formula & space group & method & result \\
\hline
trigonal Rh3ScSn2 & #164 & r²SCAN & number of electrons in occupied 3d states per Sc atom 1.8; EF-referenced center of mass of the occupied Sc 3d partial DOS -2.93 eV; number of electrons in occupied 4d states per Rh atom 8.5; EF-referenced center of mass of the occupied Rh 4d partial DOS -2.81 eV; number of electrons in occupied 5s states per Sn atom 1.3; EF-referenced center of mass of the occupied Sn 5s partial DOS -8.75 eV \\
C5H7N5O6 & P-1 & r2SCAN+rVV10 & ∂Eg/∂p -92.0 meV/GPa; calculated bandgap volume deformation potential αV 2.00 eV; calculated volume deformation potential of the minimum direct band gap 2.00 eV; bulk modulus 21.7 GPa \\
rhombohedral GaInMn2O6 & #146 & r2SCAN+U & G 78.0 GPa; Young's modulus (Y) 206 GPa; Poisson's ratio ν 0.32; density 6.04 g/cm³; bulk modulus 188 GPa; universal anisotropy factor AU 0.27 \\
orthorhombic AgGa2Zn6 & #71 & r²SCAN & real relative permittivity (n² − k²) at 633 nm -13; imaginary relative permittivity (2nk) at 633 nm 41 \\
YNi2B2 & C2/c & r²SCAN & spectral reflectance R(λ) at 450 nm 44 %; spectral reflectance R(λ) at 550 nm 52 %; spectral reflectance R(λ) at 633 nm 51 %; spectral reflectance R(λ) at 650 nm 52 % \\
monoclinic Co3O14P4Zn & #14 & r2SCAN+U & zinc electric field gradient (Vzz) 9.76 ×10²¹ V/m²; asymmetry parameter of the electric field gradient at Zn 0.15; absolute value of eQV_zz/h at the zinc nucleus 28.8 MHz; highest nuclear quadrupole resonance frequency of zinc 8.60 MHz \\
hexagonal Li8O6Ti & #185 & r2SCAN shifted to the HSE06 gap & direct absorption edge (α = 1 μm⁻¹) 6.01 eV; calculated absorption onset energy minus bandgap 0.05 eV; direct absorption edge (α = 10 μm⁻¹) 6.18 eV; coefficient of direct absorption for 589 nm light 0.00 per μm; photovoltaic efficiency limit of a 0.5 μm film from direct optical transitions 0.0 % \\
cubic Ga2Nd3Ni6 & #229 & r²SCAN & L* 84; a* coordinate in CIELAB color space 0.00; CIE b* 12; CIELAB chroma C* 12 \\